We ran r²SCAN+U on CuMg2WO6 in P21/c, No. 14 and found that its magnetic moment is 0.0 μB/atom.